| Crystal | Space group | Theory | Remark | Result |
|---|---|---|---|---|
| Sr2RhIr3As4 | P-4m2 | r2SCAN meta-GGA | - | magnetic moment at the Rh site 0.22 μ_B |
| W2Ni8Pt | C2/m, monoclinic | r2SCAN meta-GGA | metallic, and in good metals electrons carry most of the heat | B/G 2.45; speed of sound (longitudinal) 5.40 km/s; sound velocity v_T (shear mode) 2.78 km/s; Debye sound velocity v_D 3.11 km/s; θ_D 407 K; minimum phonon thermal conductivity 1.2 W/mK |
| Cu3OF5 | P-1, triclinic | r2SCAN meta-GGA | - | electron effective mass for density of states calculations 9.6 m_e; N_c at 300 K 7.4e+20 cm^-3; energy of the next same-spin conduction band above the lowest conduction band 0.01 eV; effective mass of a hole (m*_h) 6.7 m_e; valence-band density-of-states effective mass 7.6 m_e; effective valence band density of states (300 K) 5.3e+20 cm^-3 |
| Sc5Mg | Cm, monoclinic | r2SCAN meta-GGA | - | elastic constant C46 0.5 GPa |
| Ca3Pd4Bi8 | Pbam, orthorhombic | r2SCAN+rVV10 | - | ΔH_f -0.56 eV per atom |
| PtAl2Br4Cl4 | C2/m, monoclinic | r2SCAN+rVV10 | - | ΔH_f -1.22 eV per atom |
| Pd5Bi3 | Cmcm, orthorhombic | r2SCAN meta-GGA | - | imaginary dielectric function ε_2 (interband only) at 0.5 eV 98; imaginary dielectric function ε_2 (interband only) at 0.75 eV 74; imaginary dielectric function ε_2 (interband only) at 1 eV 51; imaginary dielectric function ε_2 (interband only) at 1.25 eV 35; imaginary dielectric function ε_2 (interband only) at 1.5 eV 29; imaginary dielectric function ε_2 (interband only) at 2 eV 20 |
| SmInSnBr6 | P312 | r2SCAN+rVV10 | - | energy separation ΔE to the next valence band 1.10 eV |